Calculated properties

RbKMg2Bi2 (P4mm) / PET-OMAD-S (machine-learned potential) / volume: 34.0 A^3/atom
AgCdInSe₃ (Cm), (010)-oriented surface, 10.7 Å thick film / HSE12s / theoretical energy band gap: 1.90 eV